DFT results

| Compound | Symmetry | Case | Theory | Remark | Result |
|---|---|---|---|---|---|
| orthorhombic ZrSe₃ | Cmcm, #63 | -2% biaxial strain parallel to (010) | GFN1-xTB (tight binding) | doubtful: it relaxed to a cell whose proportions differ from the given one's by over 8% | density of states within about 0.2 eV of the Fermi level 0.538 states/eV per atom; energy relative to the unstrained cell 2.338 meV/atom; mean in-plane stress, positive in tension -2.321 GPa |
| cubic HfMnCoSn | F4̄3m, #216 | keeping the TiMnCoSn lattice | r²SCAN+SOC | doubtful: the run may have ended in a false, metastable or unconverged electronic or spin state | density of states within about 0.2 eV of the Fermi level 1.405 states/eV per atom; largest spin moment on one atom 2.744 μB; largest orbital moment on one atom, in size 0.078 μB |
| β-ZrSi | Cmcm, #63 | +1.5% [100] uniaxial strain | LDA | - | density of states within about 0.2 eV of the Fermi level 0.263 states/eV per atom; mean Fermi velocity 4.880 10⁵ m/s; energy relative to the unstrained cell 1.968 meV/atom; uniaxial stress, positive in tension 2.579 GPa |
| tetragonal NbMoAl₆ | P4/mmm, #123 | -1.5% [001] uniaxial strain | optB88-vdW | - | density of states within about 0.2 eV of the Fermi level 0.519 states/eV per atom; energy relative to the unstrained cell 2.457 meV/atom; uniaxial stress, positive in tension -3.369 GPa |
| tetragonal IrPt₄Al₅ | P4/mmm, #123 | - | HSE06 | - | density of states within about 0.2 eV of the Fermi level 0.302 states/eV per atom |
| trigonal K₂AlF₆ | P3̄m1, #164 | - | WC | - | density of states within about 0.2 eV of the Fermi level 1.436 states/eV per atom |
| ZrNiGe4 | P4/mmm | +2% biaxial strain in the (001) plane | AM05 | - | density of states within about 0.2 eV of the Fermi level 0.443 states/eV per atom |
| rhombohedral Fe₂AsI | R3m, #160 | at 4.5 GPa | r²SCAN+rVV10 | - | density of states within about 0.2 eV of the Fermi level 0.585 states/eV per atom; mean Fermi velocity 2.917 10⁵ m/s; spin polarisation near the Fermi level -5.46 %; largest spin moment on one atom 2.544 μB |
| MnP-type ZrTe | - | - | OFR2 | - | density of states within about 0.2 eV of the Fermi level 0.407 states/eV per atom |
| orthorhombic PbSnCdTe₃ | Imm2, #44 | - | v2-sregTM | - | density of states within about 0.2 eV of the Fermi level 0.123 states/eV per atom |
| tetragonal CaRuFeP₂ | I4̄m2, #119 | - | HSE06 | - | density of states within about 0.2 eV of the Fermi level 0.233 states/eV per atom |
| rhombohedral Ta₂W₄Mo | R3̄m, #166 | [0001] axis strained by +2.4%, remaining dimensions unchanged | PBEsol | - | density of states within about 0.2 eV of the Fermi level 0.381 states/eV per atom; energy relative to the unstrained cell 11.17 meV/atom; uniaxial stress, positive in tension 8.950 GPa |